{"formula": "Hf2Ni3Rh3", "sg": "Pmmm", "xc": "DFT-r2SCAN", "bare plasma frequency ωpl [eV]": 4.16, "rms band velocity at the Fermi level [×10⁵ m/s]": 4.74, "bulk resistivity × electron mean free path [×10⁻¹⁶ Ω m²]": 14.5, "lowest Drude plasma frequency [eV]": 3.59, "largest intraband plasma frequency [eV]": 4.50, "figure of merit ρλ along the optimal transport axis [×10⁻¹⁶ Ω m²]": 12.1}